Simulation summary

crystal, symmetry, case, theory, surface energy [J/m2]
tantalum niobium boride TaNb2B4, "Immm, #71", (017) face, DFT-r2SCAN, 3.1